Simulation summary

We ran DFT-r2SCAN on Ni5InGa2 [I4/mmm] and found that its plasma frequency is 4.97 eV, its rms Fermi velocity is 4.60 ×10⁵ m/s, its resistivity times mean free path is 9.84 ×10⁻¹⁶ Ω m², its lowest plasma frequency is 4.56 eV, its highest plasma frequency is 5.71 eV and its resistivity times mean free path along best axis is 8.06 ×10⁻¹⁶ Ω m².
When hafnium titanium tantalum boride (HfTiTa2B4) [Pmm2] is calculated with DFT-r2SCAN, the absorption of a small sphere in water (400 to 700 nm) is 13 μm²/μm³ and the absorption of a small sphere in water (700 to 1350 nm) is 5.3 μm²/μm³.
When Ca8PdAu5 [I-4] is calculated with DFT-r2SCAN, the nearest neighbours (Ca–Pd) is 2.93 Å and the nearest neighbours (Ca–Au) is 2.98 Å.
When Sr2GaGeSe5 [Cmc21] is calculated with DFT-HSE06, the calculated band gap is 0.00 eV.